Computed values

| compound | space group | case | functional | remark | result |
|---|---|---|---|---|---|
| Co2RhIr3 | R-3m | Ir-193 Moessbauer spectrometry | r²SCAN | - | quadrupole splitting (Ir) -0.32 mm/s; field gradient Vzz (Ir) -1.99 ×10²¹ V/m²; field gradient's asymmetry (Ir) 0.53 |
| monolayer molybdenum ditelluride covered by a-Nb0.6Si0.4O2.3 | - | - | r²SCAN | a learned potential made the glass; this method failed its lab check | insulator density 3.179 g/cm³; insulator's optical permittivity 3.194 |
| double perovskite Ba2MgWO6 | Fm-3m | O monovacancy (VO) | r²SCAN with HSE06 band edges | further charges may be stable | unpaired electrons (charge 0) 2 |
| Ir2TiSi | Cmcm | Ir-193 Moessbauer spectrometry | r²SCAN | - | quadrupole splitting (Ir) -1.78 mm/s; field gradient Vzz (Ir) -10.2 ×10²¹ V/m²; field gradient's asymmetry (Ir) 0.93 |